Computed values

pristine Pt(111), one impact of a neutral 6.8 eV Xe atom, incidence angle 45° from the surface normal, impact parameters 0.92 and 1.05 Å to two top-layer Pt atoms, slab at 0 K, depth measured from the topmost host atom, positive inward; r2SCAN molecular dynamics (remark: one trajectory, not a mean); projectile–nearest-atom separation at 123.1 fs 2.12 Å; projectile–nearest-atom separation at 140.4 fs 2.38 Å; projectile–nearest-atom separation at 199.7 fs 3.55 Å; projectile–nearest-atom separation at 228.5 fs 3.72 Å; projectile–nearest-atom separation at 257.2 fs 3.99 Å; projectile–nearest-atom separation at 315.1 fs 4.79 Å
bare W(100), one impact of a neutral 8 eV He atom, incident along the normal, on a line that passes 0.42 Å from W at the top and 1.76 Å from W 1.5 Å below the top, slab at 0 K, depths below the host's highest atom, negative above it; r2SCAN molecular dynamics (remark: one trajectory, not a mean); projectile–nearest-atom separation at 20.2 fs 2.15 Å; projectile–nearest-atom separation at 23.7 fs 2.72 Å; projectile–nearest-atom separation at 27.1 fs 3.06 Å; projectile–nearest-atom separation at 30.6 fs 3.50 Å; projectile–nearest-atom separation at 34 fs 3.99 Å
(0001) plane of graphite, one impact of a neutral 14 eV Ar atom, incidence angle 45° from the surface normal, impact parameters 1.47 and 0.92 Å to two top-layer C atoms, slab at 0 K, depth measured from the topmost host atom, positive inward; r2SCAN molecular dynamics (remark: one trajectory, not a mean); projectile–nearest-atom separation at 1.3 fs 3.48 Å; projectile–nearest-atom separation at 9.2 fs 3.07 Å; projectile–nearest-atom separation at 17.2 fs 2.71 Å; projectile–nearest-atom separation at 25.4 fs 2.26 Å; projectile–nearest-atom separation at 34.8 fs 2.02 Å; projectile–nearest-atom separation at 46.1 fs 2.26 Å